Simulation summary

| compound | space group | system | theory | result |
|---|---|---|---|---|
| Ga2Se2S | Cc | - | r²SCAN+rVV10 | computed Kane parameter E_p for the transition across the lowest direct bandgap 2.99 eV; computed offset of the absorption edge above E_g 0.11 eV |
| NbOBrCl | C2 | - | r²SCAN+rVV10 | computed Kane parameter E_p for the transition across the lowest direct bandgap 0.00 eV |
| NbTl3Te4 | I-43m | gap: HSE06, wavelength: 589, thickness: 500 | r²SCAN+rVV10 | computed Kane parameter E_p for the transition across the lowest direct bandgap 0.18 eV |
| Rb3SeS2 | P-62m | - | r²SCAN+rVV10 | computed Kane parameter E_p for the transition across the lowest direct bandgap 0.00 eV |
| Ba2OI2 | Ibam | - | r²SCAN+rVV10 | computed Kane parameter E_p for the transition across the lowest direct bandgap 0.00 eV |
| Ga2MgS4 | R-3m | - | r²SCAN+rVV10 | computed Kane parameter E_p for the transition across the lowest direct bandgap 0.63 eV |
| CdCuAsSe4 | I-4 | - | r²SCAN+rVV10 | computed Kane parameter E_p for the transition across the lowest direct bandgap 4.60 eV |
| LaSbO3 | I4mm | - | r2SCAN | computed Kane parameter E_p for the transition across the lowest direct bandgap 2.09 eV |
| ZrBa2S4 | I4/mmm | - | r2SCAN | computed Kane parameter E_p for the transition across the lowest direct bandgap 0.25 eV; computed offset of the absorption edge above E_g 0.33 eV |
| ordered Cd0.5Zn0.5Se | R3m | - | r²SCAN+rVV10 | computed Kane parameter E_p for the transition across the lowest direct bandgap 5.88 eV; computed offset of the absorption edge above E_g 0.11 eV |
| AgI2 | R-3m | - | r²SCAN+rVV10 | computed Kane parameter E_p for the transition across the lowest direct bandgap 0.00 eV |
| orthorhombic GeS | Pnma | - | r²SCAN+D4 | computed Kane parameter E_p for the transition across the lowest direct bandgap 0.16 eV |
| LiAlCl4 | I-4 | gap: HSE06, wavelength: 589, thickness: 500 | r²SCAN+rVV10 | computed Kane parameter E_p for the transition across the lowest direct bandgap 7.79 eV |
| BeCsAs | P6_3/mmc | - | r²SCAN+rVV10 | computed Kane parameter E_p for the transition across the lowest direct bandgap 1.18 eV |
| In3Ta3O12B2 | P-62m | - | r²SCAN+rVV10 | computed Kane parameter E_p for the transition across the lowest direct bandgap 0.00 eV |
| K4HgAs2 | R-3m | - | r2SCAN | computed Kane parameter E_p for the transition across the lowest direct bandgap 0.00 eV |